rev-vdW-DF2 predicts that Cl substituting for Te (site 2 of 7) in GeBi2Sb2Te7 (P3m1) (1 in 21) (remark: doubtful) has a ΔE_sub of -0.28 eV.

GGA-PBE predicts that ordered Ga0.5Al1.5BP3 (Cm) has an average P nearest-neighbor distance of 2.088 angstrom.

GGA-PBE gives the (0001) face of Pt2Bi3Sb (R-3) (4.0 Å thick) (remark: doubtful: it includes the strain energy of another functional's geometry) a surface energy σ of 0.31 J/m^2.

rev-vdW-DF2 gives a sheet of Bi2Sb2SeTe5 (C2/m) (1 layer) an electron affinity of 4.67 eV.